Simulation summary

We ran r2SCAN+rVV10 on wurtzite AlN doped with 8.33% Y on the cation sites, with the dopants aligned in continuous columns along the c axis (fully relaxed Al44Y4N48 supercell, single-domain) (remark: not checked against measurements) and found that its piezoelectric constant e33 is 1.53 C/m², its piezoelectric constant e31 is -0.62 C/m², its piezoelectric constant e15 is -0.38 C/m² and its piezoelectric constant e31,f of a clamped film is -1.09 C/m².
We ran r2SCAN on a Ta_La center in hexagonal lanthanum oxide (remark: the spin is unsure) and found that its local moment on the Ta atom (charge -3, in its PAW sphere) is 0.24 μB.
We ran optB88-vdW//r2SCAN+rVV10 on the reaction Hf(NMe2)4 → C8H23HfN4* + H* (by C-H scission; Hf(NMe2)4 = tetrakis(dimethylamido)hafnium) at a full inhibitor layer of butylphosphonic acid (bound by BuPO3H2 → PC4H10O3* + H*; 3.8 per nm²) on clean C54-TiSi2(001) surface (1.57 nm² periodic slab model) (remark: not checked against measurements; the slab has a lower form) and found that its reaction energy (from the separated reactants to the adsorbed products) is 0.02 eV.
We ran B2GP-PLYP-D3(BJ)//ωB97X-D3(BJ) on the gas-phase ion-pair dissociation e⁻ + GaHI → GaH⁺ + I⁻ + e⁻ (remark: not checked against measurements) and found that its thermochemical threshold energy at 0 K is 7.22 eV.
When gas-phase bond cleavage of the SnCl cation yielding Sn + Cl⁺ is calculated with ωB97M-V//ωB97X-D3(BJ) (remark: not checked against measurements; an atom's spin-orbit lowering may be too small), the dissociation energy at 0 K is 9.71 eV.
When the gas-phase reaction SnH3(NHtBu) → SnH2 + tBuNH2 is calculated with ωB97M-V//PBE0-D3(BJ) (remark: not checked against measurements), the activation enthalpy at 298 K (one step) is 200.1 kJ/mol, the Gibbs energy of activation at 298 K and 1 bar (one step) is 200 kJ/mol, the Gibbs energy of activation at 500 K and 1 bar (one step) is 200 kJ/mol and the Gibbs energy of activation at 700 K and 1 bar (one step) is 200 kJ/mol.
When a surface Ga atom (bonded to 5 O; 4.4 Å below the adsorbate-free surface's top heavy atom) beside the adsorbed product of the step O-AlMeCl* + H2O → O-AlCl(OH)* + CH4 (earlier: AlMe2Cl monomer binds at O-H and loses Me as CH4) on OH-terminated amorphous InGaZnO4 (6.9 OH nm⁻²) (surface coverage 0.86 nm⁻²) is calculated with HSE06 ΔSCF on r2SCAN+rVV10 geometries (remark: its lab check passed, but had no case like this; one small patch, and a learned potential made the glass; the surface is metastable, as it has a lower form; the product may have lower forms), the core-level Ga 2p3/2 binding-energy shift (relative to the substrate's own line) is 0.29 eV.
When scission of surface-bound CCC into surface-bound C2 and a carbon adatom on the Si termination of Mo3Si(110) is calculated with harmonic transition-state theory on r2SCAN+rVV10//rev-vdW-DF2 (remark: the same calculation in rev-vdW-DF2 missed its lab check on barriers), the log10 of the forward rate constant in s⁻¹ (200 °C) is 0.2, the log10 of the forward rate constant in s⁻¹ (300 °C) is 2.5, the log10 of the forward rate constant in s⁻¹ (400 °C) is 4.2 and the log10 of the backward rate constant in s⁻¹ (300 °C, per site at unit coverages) is 4.8.
We ran HSE06 on r2SCAN geometries on a Zn atom (bonded to 4 O; 3.90 Å from the defect) at interstitial H (charge -1; as a hydroxyl; nearest metals Zn at 2.7 Å, In at 2.7 Å, In at 2.8 Å, Zn at 2.8 Å and In at 3.0 Å) in amorphous In-Zn-O with In:Zn = 1:1 (remark: such values missed their lab check; a learned potential made the glass; it may ionize in a larger cell; metals trap two of the electrons, and in HSE06 such forms are almost never as stable as charge +1; includes a lasting rearrangement of the glass) and found that its quadrupole coupling C_Q of ⁶⁷Zn is 24.3 MHz.
We ran HSE06 on r2SCAN geometries on an O atom (bonded to 1 In, 1 Ga and 1 Zn at 1.80 to 2.09 Å) (the higher in coupling of 2 such) in amorphous In-Ga-Zn oxide (In:Ga:Zn = 2:2:1) (defect-free, quenched sample 4) (remark: such values missed their lab check; a learned potential made the glass) and found that its quadrupole coupling C_Q of ¹⁷O is 5.05 MHz.
When an In atom (bonded to 6 O; 2.97 Å from the defect) at interstitial H (charge -1; as a hydroxyl; nearest metals In at 2.6 Å, In at 2.7 Å, In at 3.0 Å, In at 3.2 Å and In at 3.2 Å) in amorphous In2O3 is calculated with HSE06 on r2SCAN geometries (remark: such values missed their lab check, which had only other elements; a learned potential made the glass; it may ionize in a larger cell; metals trap two of the electrons, and in HSE06 such forms are almost never as stable as charge +1; includes a lasting rearrangement of the glass; the sign means little, as η is near 1), the quadrupole coupling C_Q of ¹¹⁵In is 216 MHz.
We ran RPBE on the NiAl(110)/Cl/NiAl(110) sandwich (CsCl-type NiAl, 6.9 Cl atoms per nm²) (sequence from the lowest layer up, close-packed atomic rows parallel to each other) (remark: the same calculation in r2SCAN missed its lab check; an idealized interface; a small or negative work is unsure) and found that its work of separation (at the weakest cut) is -0.03 J/m².
We ran optB88-vdW//rev-vdW-DF2 on scission of surface-bound CH3C(O)NC into surface-bound CH3CO and CN on Rh(111) (remark: not checked against measurements) and found that its reaction energy (each species adsorbed separately) is 0.35 eV.
When the reaction MoF6 → MoF5* + F* at a full inhibitor layer of acetylacetone (enol) (bound by Hacac → C5H7O2* + H*; 0.7 per nm²) on amorphous SiO2 with 4.1 OH per nm² (1.45 nm² cell) is calculated with rev-vdW-DF2//r2SCAN+rVV10 (remark: not checked against measurements; a product has no bond to the surface, and might desorb; one patch of a glass that a learned potential made; the slab has a lower form), the reaction energy (from the separated reactants to the adsorbed products) is -1.11 eV.
When the P_Si–V_Si center in 4H-silicon carbide (P63mc) (4H polytype, charge -1, spin 1, on the hexagonal site of Si and the quasi-cubic site of Si, about Cs symmetry, nucleus: C with 3 Si at 1.82 Å, 3.32 Å from the atom with the most spin) is calculated with HSE06, the principal ¹³C hyperfine value (smallest in size) is 42.8 MHz, the principal ¹³C hyperfine value (middle in size) is 43.3 MHz, the principal ¹³C hyperfine value (largest in size) is 100 MHz and the core-polarization part of the isotropic ¹³C hyperfine coupling is -21.5 MHz.
We ran r2SCAN molecular dynamics on a recoiling As atom in GaAs (F-43m) (bonded to 4 Ga, 144-atom cell at 0 K, kicked along [1 0.08 0.09], 55° from pointing at a bonded neighbour, on a line that passes 1.5 Å from the Ga atom 4.5 Å ahead, one trajectory after a recoil of 14.3 eV) and found that its potential energy over the perfect crystal's (at 6.74 fs) is 0.89 eV, its potential energy over the perfect crystal's (at 8.66 fs) is 1.40 eV, its potential energy over the perfect crystal's (at 12.61 fs) is 2.60 eV, its potential energy over the perfect crystal's (at 18.97 fs) is 4.31 eV, its potential energy over the perfect crystal's (at 28.45 fs) is 5.54 eV and its potential energy over the perfect crystal's (at 41.79 fs) is 6.70 eV.
We ran LDA on polar orthorhombic (Pca21) Hf0.5Zr0.5O2 with Al on 6.25% of the cation sites, Ga on 6.25% of the cation sites and compensating vacancies on 3.12% of the O sites (stress-free, one quasi-random Hf14Zr14Al2Ga2O62 cell) and found that its mean static permittivity (at fixed strain) is 25.0, its static permittivity along the long axis a (at fixed strain) is 20.4, its static permittivity along b (at fixed strain) is 25.2 and its static permittivity along the polar axis c (at fixed strain) is 29.4.
We ran r2SCAN+rVV10 on the polar Pca2₁ phase of Hf0.5Zr0.5O2 with 3.12 cat.% Sr and compensating vacancies on 1.56% of O sites (zero stress, single Zr16Hf15SrO63 SQS, single domain, axis 1 ∥ long axis, axis 3 ∥ P (fluorite reference)) (remark: not checked against measurements) and found that its elastic constant C11 is 375 GPa, its elastic constant C22 is 377 GPa, its elastic constant C33 is 373 GPa, its elastic constant C23 is 123 GPa, its elastic constant C13 is 114 GPa and its elastic constant C12 is 145 GPa.
We ran r2SCAN-D4/SMD//B3LYP-D4 on the PH(O)(OCH2CH3)2 + H2O reaction yielding CH3CH2OH + PH(O)(OH)(OCH2CH3) in water (1 molar in pure water, molecules treated as undissociated, explicit solvent omitted) (remark: checked against only a few measurements) and found that its Gibbs energy of reaction at 25 °C is -3.9 kJ/mol.
When orthorhombic Hf2Al3 (Fdd2) (relaxed using the r2SCAN functional, c the shortest axis and b the longest) is calculated with r2SCAN + Boltzmann transport with a constant mean free path (remark: this method missed its lab check), the apparent carrier density from the size of the mean Hall coefficient at 295 K is 1.41 ×10²² cm⁻³ and the Hall mobility at 295 K per nm of mean free path is 2.38 cm²/(V s).
When the reaction Si-C + HCl → Si-Cl + H-C of one molecule with one Si-C bond in bridged organosilica glass (SiCOH) with 25% CH2 and 75% O bridges (simulated as Si32C16O48H32) (at one 1.9 Å bond picked for a low product, with the attacked Si bonded to 1 O and 3 C, and the leaving C to 2 H and 2 Si at angles of 108°, 109° and 117° to the bond, at the transition state) is calculated with r2SCAN+rVV10 (remark: the glass is a bond-switching model), the imaginary wavenumber with the rest of the glass held still is 715 cm-1, the distance from the attacked Si to the leaving C is 2.24 Å, the distance from the attacked Si to the molecule's Cl is 2.81 Å, the distance from the molecule's Cl to the transferred H is 1.64 Å and the distance from the leaving C to the transferred H is 1.32 Å.
We ran ωB97M-V//ωB97X-D3(BJ) on the bimolecular gas-phase abstraction step Cl + In(CH3)3 → In(CH2)(CH3)2 + HCl and found that its Eckart tunneling factor at the highest transition state (100 °C) is 1, its Eckart tunneling factor at the highest transition state (200 °C) is 1, its Eckart tunneling factor at the highest transition state (300 °C) is 1 and its Eckart tunneling factor at the highest transition state (400 °C) is 1.
We ran scalar-relativistic MP2 on an isolated system of one neutral arsenic atom and one neutral gold atom (lowest-lying state found, central collision (b = 0), energy in the centre-of-mass frame) (remark: not checked against measurements) and found that its distance of closest approach (at 1 eV) is 1.844 Å, its distance of closest approach (at 3 eV) is 1.762 Å, its distance of closest approach (at 10 eV) is 1.606 Å, its distance of closest approach (at 30 eV) is 1.407 Å, its distance of closest approach (at 100 eV) is 1.160 Å and its distance of closest approach (at 300 eV) is 0.928 Å.
When an O atom (bonded to 1 In, 2 Ga and 1 Zn at 1.94 to 2.28 Å) in amorphous phase of In-Ga-Zn-O with 1:3:2 cation stoichiometry (defect-free, melt-quenched sample 4) is calculated with r2SCAN (remark: such values missed their lab check; a learned potential made the glass), the quadrupole coupling C_Q of ¹⁷O is -2.24 MHz and the field-gradient asymmetry η is 0.80.